{"formula": "W2MoSi6", "sg": "C2/m", "case": "-1.5% uniaxial strain along [100]", "xc": "GGA-PBEsol", "density of states within about 0.2 eV of the Fermi energy [states/eV per atom]": 0.081, "strain energy [meV per atom]": 4.941, "uniaxial stress (+ tensile, − compressive) [GPa]": -7.894}